DFT results

| Formula | System | Method | Remark | Infrared intensity (per cell, field normal to the surface) [km/mol] |
|---|---|---|---|---|
| alpha-cristobalite SiO2 (101) surface carrying 4.9 × 10¹⁴ single silanols/cm² | band of the symmetric Al-O stretch of OH bonded to Al (mixed with the Al-O stretch of O bonded to Al and Si; bend of OH bonded to Al; one mode per cell) at the reacting site before the step Al-O-H* + Hf(NMe2)4 → Al-O-Hf(NMe2)3* + HNMe2 (earlier: AlMe3 monomer binds at O-H and loses Me as CH4, then H2O replaces the grafted group's Me with OH, releasing CH4 (twice)), 1.6 nm² cell | r2SCAN+rVV10 | not checked against measurements; less sure, as it couples to atoms that were held | 31 |
| amorphous InGaZnO4 with 6.9 OH per nm² | band of the rock of CH3 bonded to C (mixed with the rock of CH2 bonded to C and O; the 3rd highest in wavenumber of 3 such; 4 modes per cell) at the reacting site after the step O-H* + Si(OEt)4 → O-Si(OEt)3* + EtOH, 1.2 nm² cell | r2SCAN+rVV10 | not checked against measurements; one small patch, and a learned potential made the glass; the product may have lower forms | 3.5 |